Computed values

DFT-HSE06 gives ScInGaN3 (P3m1) (+0.75% uniaxial strain along [0001]) a theoretical band gap of 2.8 eV. GW (G₀W₀@HSE06) predicts that tetrachloroplumbane (PbCl$_4$) (C2/c, no. 15) has a theoretical band gap of 4.4 eV. B1WC gives ordered AlAs$_{0.75}$Sb$_{0.25}$ (P3m1, no. 156) (keeping the Ga$_4$As$_3$Sb lattice) a theoretical band gap of 1.4 eV. DD-r2SCANH predicts that strontium dioxide (SrO$_2$) (Immm, no. 71) (+2% uniaxial deformation along [100]) has a theoretical band gap of 6.0 eV. DFT-HSE06 gives CuNiSb (P4/nmm, no. 129) (keeping the RhNiSb lattice) a theoretical band gap of 0.0 eV. DFT-HSE06 predicts that MoV$_2$N (P4/nmm, no. 129) has a theoretical band gap of 0.0 eV. vdW-DF-C09 predicts that ordered In$_{0.5}$Ga$_{0.5}$P$_{0.5}$As$_{0.5}$ (Pmm2, no. 25) (-1.2% uniaxial deformation along [001]) has a theoretical band gap of 0.2 eV. WC gives rock-salt baria (Fm-3m, no. 225) (+1% equibiaxial strain in (110), other strain components zero) a theoretical band gap of 2.0 eV. In experiments on unstrained BaO (Fm-3m), the band gap is 3.8 eV. evGW0@r2SCAN gives TaMnCoAl (F-43m, no. 216) (P = 1.5 GPa) a theoretical band gap of 0.3 eV. DFT-PBEsol predicts that BaAu$_3$Ga$_2$ (P6/mmm, no. 191) has a theoretical band gap of 0.0 eV. DFT-PBEsol predicts that BeSiP$_2$ (I-42d, no. 122) has a theoretical band gap of 1.0 eV. DFT-PBEsol gives Pt$_8$NiPd (P4/m, no. 83) (+1.6% equibiaxial strain in (001), other strain components zero) a theoretical band gap of 0.0 eV.